Calculated properties

## Ba1 Fe1 La1 O6 Pb1 [P2_1]
r²SCAN+U results
ρ: 7.57 g/cm³